{"compound": "a-SiO2 surface at a coverage of 4.1 OH/nm²", "system": "band of the bend of OH bonded to Si (mixed with the motion of the slab's own bonds; Si-O stretch of OH bonded to Si; the 2nd highest in wavenumber of 3 such; one mode per cell) at the reacting site before the step O-H* + SiMe2(NMe2)2 → O-SiMe(NMe2)2* + CH4, 1.5 nm² cell", "method": "PBEsol", "remark": "such values missed their lab check in r2SCAN+rVV10; one small patch, and a learned potential made the glass; less sure, as it couples to atoms that were held", "harmonic wavenumber [cm-1]": 853}
{"compound": "a free-standing (011) film of 3 cation layers cut from non-polar orthorhombic (Pbcn) HfO2", "system": "indexed on a 4.9 × 5.7 × 5.2 Å cell, bare", "method": "r²SCAN+rVV10", "remark": "the same calculation in HSE06 missed its lab check; it may have no barrier to the lower form; only metastable; the k-mesh can miss a band edge", "ionisation energy (from the bulk band edge, face with the higher vacuum level) [eV]": 7.15, "ionisation energy (from the bulk band edge, face with the lower vacuum level) [eV]": 7.01}